DFT results

S at the bcc Mo Σ9 (114)[1-10] symmetric tilt GB, Γ = 1/0.84 atoms/nm² by RPBE (remark: the same calculation in r2SCAN missed its lab check) -> minimum segregation energy over all sites, relative to a substitutional site in bulk Mo (negative if bound) -2.55 eV
single He atom on freestanding graphene with a pore formed by removing one C₆ ring and replacing the 6 edge atoms with N, in the physisorbed state by r²SCAN+rVV10 -> vertical distance from the central plane of the sheet 1.90 Å, distance to the defect center projected onto the sheet plane 0.02 Å, Bader charge on He -0.01 e, closest He···N contact distance between guest and sheet 3.40 Å, maximum displacement magnitude u_max among sheet atoms 0.00 Å, net spin moment 0.00 μ_B
amorphous TiO2 with 4.1 OH per 100 Å² of surface, bis(ethylcyclopentadienyl)ruthenium adsorbed on a full inhibitor layer of ethanol (bound by EtOH + OH* → C2H5O* + H2O; 4.1 per nm²), less one molecule per cell,, at a gas pressure of 10 Pa, in a 1.46 nm² simulation cell by transition-state theory on optB88-vdW//r²SCAN+rVV10 (remark: not checked against measurements; one patch of a glass that a learned potential made; with estimated vibrations) -> log10 of the equilibrium fractional coverage by the intact molecule at 250 °C, ignoring reactions -5.4
gas-phase ion-pair formation e⁻ + BMe(AsH3) → B(AsH3)⁺ + CH3⁻ + e⁻ by CCSD(T)//ωB97X-D3(BJ) (remark: not checked against measurements; a ground state's spin is unsure) -> thermochemical reaction threshold ΔE(0 K) 10.31 eV
non-crystalline In–Ga–Zn oxide with [In]:[Ga]:[Zn] = 1:1:2, O atom (neighbours Zn at 1.90 Å (which has 2 O), Ga at 1.97 Å (5 O), Zn at 2.07 Å (3 O), Zn at 2.16 Å (5 O); 2.45 Å from the defect) at an O vacancy holding one H (charge 0; as H on metal; the missing O was bonded to 1 Ga and 3 Zn; nearest metals Zn at 1.8 Å, Ga at 1.8 Å, Zn at 2.9 Å, Zn at 3.4 Å and Zn at 3.4 Å) by DFT-r2SCAN (remark: a learned potential made the glass; this form is never the stable one in HSE06) -> s-channel spin population in the atom's projector augmented-wave sphere 0.004 electrons, n_p↑ − n_p↓ within the atomic PAW sphere 0.047 electrons
the reaction Ru(acac)2* + H* → Ru(acac)* + Hacac* on Ru(10-15), Hacac: acetylacetone (enol), acac: acetylacetonate by harmonic transition-state theory on r²SCAN+rVV10//rev-vdW-DF2 (remark: the same calculation in rev-vdW-DF2 missed its lab check on barriers; close to its periodic image, so may depend on the cell's size) -> log10 of the forward rate constant in s⁻¹ at 200 °C, per site at unit coverages -2.1, log10 of the forward rate constant in s⁻¹ at 300 °C, per site at unit coverages 0.7, log10 of the forward rate constant in s⁻¹ at 400 °C, per site at unit coverages 2.8, log₁₀(k_−1/s⁻¹), reverse step, per site with θ = 1 for each reacting adsorbate, T = 300 °C 2.5
the gas-phase dissociative ionization e⁻ + MoOClI → MoOI + Cl⁺ + 2 e⁻ by ωB97M-V//ωB97X-D3(BJ) (remark: not checked against measurements) -> thermochemical reaction threshold ΔE(0 K) 17.43 eV
InF3(01-12), reaction In* + 3 F* + 2 SiI4(g) → In vacancy + InFI2(g) + 2 SiFI3(g) at a top In atom (originally bonded to 6 F), 1.17 nm² cell by RPBE//r²SCAN+rVV10 (remark: r2SCAN+rVV10 missed its lab check on which materials etch) -> total reaction energy per atom removed 0.50 eV
amorphous SiO2 with 4.1 OH per nm², bis(ethylcyclopentadienyl)ruthenium adsorbed on a full inhibitor layer of trimethoxy(phenyl)silane (bound by SiPh(OMe)3 + H* → SiC8H11O2* + CH4O; 2.1 per nm²), less one molecule per cell,, 1.45 nm² cell, gas at 10 Pa by transition-state theory on HSE06-D3(BJ)//r²SCAN+rVV10 (remark: not checked against measurements; one patch of a glass that a learned potential made; the reference layer relaxed to a lower form; the slab has a lower form; with estimated vibrations) -> log10 of the equilibrium fractional coverage by the intact molecule at 250 °C, ignoring reactions -5.1
amorphous SiN:H containing 20 at.% hydrogen (modeled as Si44N62H26), reaction Si-N + H2S → Si-SH + H-N of one molecule with one Si-N bond, at one 1.79 Å bond picked for a low transition state, for a low product and as typical, with the attacked Si bonded to 1 H and 3 N, and the leaving N to 1 H and 2 Si at angles of 109° and 136° to the bond by transition-state theory on r²SCAN+rVV10 (remark: not checked against measurements; the glass is a bond-switching model; no tunnelling or back reaction) -> log10 of the attempt frequency in s⁻¹ at 25 °C, including the zero-point energy factor 13.7, decadic logarithm of the rate coefficient in s⁻¹ for a molecule in the site neighbouring the bond at 400 °C 11.8, log10 of the attempt frequency in s⁻¹ at 400 °C, including the zero-point energy factor 13.1, decadic logarithm of the rate coefficient in s⁻¹ for a molecule in the site neighbouring the bond at 900 °C 12.2, log10 of the attempt frequency in s⁻¹ at 900 °C, including the zero-point energy factor 13.0
amorphous Al2O3 with 7.2 OH per 100 Å² of surface, MoCl5 adsorbed on a full inhibitor layer of butanoic acid (bound by nPrCOOH + OH* → C4H7O2* + H2O; 4.5 per nm²), less one molecule per cell,, 1.11 nm² supercell by r²SCAN+rVV10 (remark: not checked against measurements; one patch of a glass that a learned potential made; the reference layer relaxed to a lower form; the slab has a lower form) -> ΔE_ads for the molecularly adsorbed state (negative = stable) -1.45 eV
clean (100) surface of TiN, reaction RuO4 → RuO4* (between the inhibitors) at a full inhibitor layer of acetylacetone (enol) (bound by Hacac → C5H7O2* + ½ H2; 3.4 per nm²), at a gas pressure of 10 Pa, in a 1.78 nm² simulation cell by transition-state theory on optB88-vdW//r²SCAN+rVV10 (remark: not checked against measurements; each molecule is taken to wait as the bound ion; from a constrained structure, not a true saddle; other bonds change too; the top may be a constrained point on the way into the layer; with estimated vibrations) -> log10 of the back-reaction rate constant in s⁻¹ at 250 °C -9.8
non-crystalline In–Ga–Zn oxide with [In]:[Ga]:[Zn] = 2:2:1, In atom (bonded to 5 O at 2.04 to 2.19 Å), undefected host, quenched structure no. 6 by DFT-r2SCAN (remark: such values missed their lab check, which had only other elements; a learned potential made the glass; the sign means little, as η is near 1) -> C_Q(¹¹⁵In) -227 MHz, asymmetry parameter η of the electric field gradient tensor 0.92
atomistic model 2 of SiO2 on the (001) surface of silicon, Si atom (bonded to 1 H at 1.47 Å, 1 O at 1.66 Å and 2 Si at 2.37 to 2.38 Å; bonded to the added H; 2.6 Å into the Si from the interface) at a regular Si-Si bond with added H and OH (charge 0; 0.6 Å into the Si from the interface) in a stack by r²SCAN ΔSCF on HSE06 geometries (remark: atoms' shifts narrowly missed their lab check; one small model of the interface; the frozen core made Si's shifts 12% too large in test molecules) -> Si 2p binding energy shift with respect to the average in the interior of defect-free silicon 1.03 eV
reaction H2O2 + SiH(SiH3)2(OSiH3) → H2O + SiH(SiH3)(OSiH3)2 in aqueous solution, 1 M undissociated species in pure water, implicit solvent only by DLPNO-CCSD(T)/CBS//B3LYP-D4 plus ωB97M-V/SMD solvation (remark: checked against only a few measurements) -> Gibbs free energy of reaction at 25 °C -537.2 kJ/mol
gas-phase dissociative ionization e⁻ + GeMe2(OH)2 → GeMe2(OH) + OH⁺ + 2 e⁻ by ωB97M-V//ωB97X-D3(BJ) (remark: not checked against measurements) -> thermochemical reaction threshold ΔE(0 K) 17.56 eV